* compound InY[Ir(CN)₆]2: PBE-D4 bulk modulus 32.4 GPa, −ΔE_ads(H₂O) 36.4 kJ mol⁻¹, maximum cavity diameter 4.15 Å
* Mg-ZIF with CH₃ at the 2-position and F at the 4- and 5-positions of the linker: the DFT code (rVV10) bulk modulus 3.96 GPa, low-frequency dielectric constant 2.06, mass density 0.980 g cm⁻³
* SiO₂ zeolite TON with 0 bridging CH₂ groups: the DFT code (rVV10) bulk modulus 23.5 GPa, low-frequency dielectric constant 3.64, −ΔE_ads(H₂O) 37.8 kJ mol⁻¹
* SiGeO₄ of ATO topology with 1 –NH– bridging units: the DFT code (rVV10) bulk modulus 20.0 GPa, low-frequency dielectric constant 4.54, mass density 2.67 g cm⁻³
* SiGeO₄ of ATO topology with 12 –CF₂– bridging units: PBE-D3 bulk modulus 37.6 GPa, low-frequency dielectric constant 4.52, mass density 2.79 g cm⁻³